Simulation summary

| crystal | symmetry | case | functional | remark | result |
|---|---|---|---|---|---|
| [Ru(HO2)(H2O)5]3+ (solvent: water) | - | octahedral, triplet, ligand bound by 1 O, protonated at O; ligand, in any protonation state: peroxide | B3LYP-D4/C-PCM with no outer waters | a structure keeps a stray imaginary mode; a ligand is largely a radical, so the oxidation state is only formal | O-H bond length of the most positive H 0.984 Å; zero-point energy 387.4 kJ/mol; coordination number of Ru 6 |
| gas-phase electron–Ta(O)H2 collision process yielding the TaH2⁺ fragment ion, a neutral O atom and 2 free electrons | - | - | r2SCAN-D4//ωB97X-D3(BJ) | not checked against measurements | thermochemical threshold energy at 0 K 16.08 eV |
| amorphous In-Ga-Zn-O (In:Ga:Zn = 5:1:3) | - | In atom (bonded to 5 O at 1.99 to 2.46 Å), defect-free, quenched sample 4 | HSE06 on r2SCAN geometries | such values missed their lab check, which had only other elements; a learned potential made the glass | quadrupole coupling C_Q of ¹¹⁵In -420 MHz |
| reaction Sc(C2H5)Cp2* → Sc(C2H4)Cp2* + H* on Al/Sc-terminated Al3Sc(111) | - | - | rev-vdW-DF2 | this method missed its lab check | activation barrier from the adsorbed reactant 0.92 eV |
| α-quartz SiO2 | P3221, No. 154 | P_Si–F_O center, charge 0, atom: P with 3 O at 1.60 to 1.64 Å, part of the defect | r2SCAN ΔSCF | such values missed their lab check, which had only other elements | core-level P 2p binding-energy shift (relative to P on Si's site at charge +1) -4.24 eV; initial-state part of the P 2p shift (relative to P on Si's site at charge +1) -4.09 eV; final-state (screening) part of the P 2p shift (relative to P on Si's site at charge +1) -0.15 eV |
| the gas-phase reaction Al(iPr-amd)(C2H5)2 → Al(CH3CH(CH3)NC(CH2)NCH(CH3)CH3)(C2H5) + C2H6 | - | iPr-amd: N,N'-diisopropylacetamidinate | r2SCAN-D4//PBE0-D3(BJ) | not checked against measurements | reaction enthalpy at 298 K 137.7 kJ/mol |
| HfOsP | P-62m | r2SCAN structure | LAK + Boltzmann transport with a constant mean free path | the same calculation in r2SCAN missed its lab check; a component's sign depends on the scattering that is assumed; so anisotropic that a polycrystal's value can lie far from the mean | ordinary weak-field Hall coefficient at 295 K (negative if electron-like) (field along a) 0.970 ×10⁻¹⁰ m³/C; ordinary weak-field Hall coefficient at 295 K (negative if electron-like) (field along c) 16.2 ×10⁻¹⁰ m³/C; ordinary weak-field Hall coefficient at 295 K (negative if electron-like) (averaged over directions) 6.05 ×10⁻¹⁰ m³/C |
| silicon (amorphous, hydrogenated, 10 at.% H, cell formula H12Si108) | - | reaction Si-H + HF → Si-F + H2 of one molecule with one Si-H bond, at one 1.5 Å bond picked for a low product, with the attacked Si bonded to 1 H and 3 Si, and the leaving H to 1 Si | r2SCAN+rVV10 | this method missed its lab check on reaction energies; a learned potential made the glass; some cells of the glass have a lower form | free energy of reaction (each gas at 1 bar, with the by-product removed to the gas, 25 °C) -1.18 eV; free energy of reaction (each gas at 1 bar, with the by-product removed to the gas, 400 °C) -1.12 eV; free energy of reaction (each gas at 1 bar, with the by-product removed to the gas, 900 °C) -1.05 eV |
| the gas-phase dissociative electron attachment e⁻ + SnH2(iPr) → SnH2⁻ + iPr | - | - | CCSD(T)//ωB97X-D3(BJ) | not checked against measurements | thermochemical threshold energy at 0 K 0.26 eV |
| Cu | Fm-3m, No. 225 | pair of substitutional Ru and S atoms on the Cu sublattice, 108-site supercell, 3.80 Å apart, on lattice sites 3.57 Å apart, sharing 4 host neighbours | r2SCAN meta-GGA | this method missed its lab check on indium's pairs in Cu and Ag | binding energy (positive if they attract) -0.083 eV |
| gas-phase ion-pair formation e⁻ + YH(OMe)2 → Y(OMe)2⁺ + H⁻ + e⁻ | - | - | PBE0-D3(BJ)//ωB97X-D3(BJ) | not checked against measurements | thermochemical threshold energy at 0 K 7.64 eV |
| gaseous Si(OMe)⁻ | - | triplet, anion of: methoxosilicon | r2SCAN-D4//ωB97X-D3(BJ) | the singlet is spin-contaminated, so the true gap is probably about twice this | electronic energy of the singlet relative to the triplet 0.15 eV |
| bare (110)-oriented tungsten surface | - | N atom (in C6H17N3Si; bonded to 2 C and Si, and to W of the surface; N-C 1.47 Å, N-Si 1.92 Å, N-surface W 2.20 Å) of reacted SiH(NMe2)3 (split into C6H18N3Si (on W) and H (on W)), coverage 0.88 per nm² | r2SCAN on r2SCAN+rVV10 geometries | other products may be lower | Bader charge of N (ground state) -1.44 e; Bader charge of N (with the core hole, counting its charge) -1.30 e; adsorbate's gain of Bader electrons with the core hole (which overstates the charge transfer) 0.71 |
| H-covered GaN(0001), with one Si atom in the nearest like top site that isn't bonded to the site | - | reaction H* + H* → H2(g) (recombinative desorption) at two neighbouring top atoms (Ga-H and Ga-H), H on three top atoms in four, 1.05 nm² cell | r2SCAN+rVV10 | this method missed its lab check on barriers | activation barrier 2.11 eV; reverse barrier (from the adsorbed products) 0.05 eV |
| surface decomposition of CH2C* to CHC* + H* on the Si termination of NbSi2(10-12) | - | - | r2SCAN+rVV10//rev-vdW-DF2 | the same calculation in rev-vdW-DF2 missed its lab check | activation barrier from the adsorbed reactant 0.75 eV |
| 4-atom Ir cluster on TiN(111), with a full layer of O in the places of the next N, and H on one O in three | - | unreacted with the surface | GGA-PBEsol | the same calculation in r2SCAN+rVV10 missed its lab check; a larger cell may hold a lower, longer shape; rests on an intact structure that is metastable against reacting with the surface; an idealized termination; the flat form isn't level | energy of the heaped or upright form less the flat-lying form -0.92 eV |
| gas-phase reaction AuMe(C2H4) → AuMe + C2H4 | - | - | a collision-limit estimate on ωB97M(2)//PBE0-D3(BJ) | not checked against measurements | log10 of an upper bound on the high-pressure rate constant in s⁻¹ (200 °C) 3.5; log10 of an upper bound on the high-pressure rate constant in s⁻¹ (300 °C) 5.8; log10 of an upper bound on the high-pressure rate constant in s⁻¹ (400 °C) 7.4 |
| splitting of surface-bound RuO into adsorbed ruthenium and oxygen atoms on Ru(10-11) | - | - | harmonic transition-state theory on rev-vdW-DF2 | this method missed its lab check on barriers | log10 of the forward rate constant in s⁻¹ (200 °C) 10.7; log10 of the forward rate constant in s⁻¹ (300 °C) 11.2; log10 of the forward rate constant in s⁻¹ (400 °C) 11.4; log10 of the backward rate constant in s⁻¹ (300 °C, per site at unit coverages) 8.4 |
| WC | P-6m2, No. 187 | substrate-free layer, 0.76 nm thick, parallel to the (10-10) plane, 6 atomic layers, unlike faces with the top one C-terminated, 300 K, current along [0001] | PBEsol on rescaled r2SCAN geometries | not checked against measurements; a lower magnetic state may have been missed; functionals differ widely on its moments | ballistic conductance per width (Fermi level shifted by -0.2 eV) 8.76 G₀/nm; ballistic conductance per width (Fermi level shifted by -0.1 eV) 9.60 G₀/nm; ballistic conductance per width (Fermi level shifted by +0.1 eV) 10.2 G₀/nm; ballistic conductance per width (Fermi level shifted by +0.2 eV) 9.49 G₀/nm |
| gas-phase dissociative electron attachment e⁻ + Ti(NH2)3(NMe2) → Ti(NH2)3 + NMe2⁻ | - | - | B2GP-PLYP-D3(BJ)//ωB97X-D3(BJ) | not checked against measurements | thermochemical threshold energy at 0 K 2.92 eV |
| aqueous oxidation of the Si-Si bond of SiH3-SiH3 (a cluster model of silicon) by peracetic acid with HF | - | 3 further explicit waters, etchant at 1 mol/L, its parts already together, one-step oxidation | ωB97M-V/SMD//B3LYP-D4 | this method missed its lab check | Gibbs energy of the reactant complex relative to the separated reactants (25 °C) 28.6 kJ/mol; Gibbs energy of the transition state relative to the separated reactants (2 Si-O bonds form, Si-Si breaks, O-O breaks and 4 H transfers, 25 °C) 120.9 kJ/mol; Gibbs energy of the product complex relative to the separated reactants (25 °C) -482.2 kJ/mol |
| gas-phase abstraction Ru(PhEt)(chd) + CH3 → Ru(cyclo[C(CH2CH2)CHCHCHCHCH])(chd) + CH4 | - | PhEt: ethylbenzene, chd: 1,3-cyclohexadiene | transition-state theory with Eckart tunneling on PW6B95-D3(BJ)//ωB97X-D3(BJ) | not checked against measurements | log10 of the rate constant in cm³ molecule⁻¹ s⁻¹ (100 °C, high-pressure limit) -18.7; log10 of the rate constant in cm³ molecule⁻¹ s⁻¹ (200 °C, high-pressure limit) -17.8; log10 of the rate constant in cm³ molecule⁻¹ s⁻¹ (300 °C, high-pressure limit) -17.0; log10 of the rate constant in cm³ molecule⁻¹ s⁻¹ (400 °C, high-pressure limit) -16.5 |
| cyclo[C(CHCH2)CHCHCHCHCH]* + * → cyclo[C(CHCH)CHCHCHCHCH]* + H* over Mo(110) | - | - | harmonic transition-state theory on rev-vdW-DF2 | this method missed its lab check on barriers | log10 of the forward rate constant in s⁻¹ (200 °C) 7.9; log10 of the forward rate constant in s⁻¹ (300 °C) 8.8; log10 of the forward rate constant in s⁻¹ (400 °C) 9.5; log10 of the backward rate constant in s⁻¹ (300 °C, per site at unit coverages) 5.1; log10 of the reaction probability per collision from the gas (300 °C) 0.0 |
| interstitial O2 in amorphous In-Zn-O (In:Zn = 1:2) | - | at a site beside a void where it rests at charge 0 as a triplet O2 molecule, with O bonded to no metal, and O bonded to Zn at 2.34 Å, Zn at 2.44 Å, Fermi level at the conduction band minimum, against O2 gas | r2SCAN meta-GGA | a learned potential made the glass; not checked against measurements, and a related check on crystals missed; without dispersion; one site in one model; includes a lasting rearrangement of the glass | formation energy (charge 0) 0.85 eV |